DFT results

| crystal | symmetry | system | method | remark | result |
|---|---|---|---|---|---|
| monoclinic Au$_{3}$Sn$_{2}$Ge$_{2}$ | C2/m, monoclinic | - | PBEsol | doubtful: it relaxed to a cell whose proportions differ from the given one's by over 8% | volume 21.1 Å³/atom |
| tetragonal Sc$_{2}$InAlC | P4/mmm, tetragonal | - | TM | - | density of states within about 0.4 eV of the Fermi level 0.270 states/eV per atom |
| tetragonal TiTa$_{5}$Pt$_{2}$ | P$\bar{4}$m2, tetragonal | - | vdW-DF3-opt1 | - | volume 16.8 Å³/atom |
| monoclinic Sb$_{2}$Te$_{5}$ | C2/m, monoclinic | 2D form, 2 layers thick | MS-PBEl | - | electron affinity 4.34 eV |
| rhombohedral TaWS$_{2}$Se$_{2}$ | R3m, rhombohedral | tellurium substituting for selenium (next to 3 W), 1 out of 8 | TM | doubtful: the average over energy may be far from the value at the Fermi level itself, and can even change the other way | density of states within about 0.4 eV of the Fermi level 0.355 states/eV per atom |
| trigonal BaAlAsPO$_{8}$ | P3m1, trigonal | - | HSE06 | - | density of states within about 0.4 eV of the Fermi level 0.454 states/eV per atom |
| Zr2MoRh | Fm-3m | (110) surface, 4.6 Å film | PBEsol | - | work function 4.16 eV |
| monoclinic K$_{2}$S$_{2}$O$_{5}$ | P2$_{1}$/m, monoclinic | neutral vacancy on the potassium sublattice (site 2 of 2), cell size N$_{atoms}$ = 36 | r2SCAN | - | calculated widest gap near the Fermi level 3.626 eV; calculated gap between filled and empty levels 0.000 eV |